{"formula": "C8H16N4O5", "sg": "P21", "xc": "r2SCAN+rVV10", "electrons per atom (filled shells, C 2p)": 2.5, "band centre from the valence band top (filled shells, C 2p) [eV]": -5.57, "electrons per atom (filled shells, H 1s)": 0.5, "band centre from the valence band top (filled shells, H 1s) [eV]": -6.68, "electrons per atom (filled shells, O 2p)": 4.8, "band centre from the valence band top (filled shells, O 2p) [eV]": -3.67}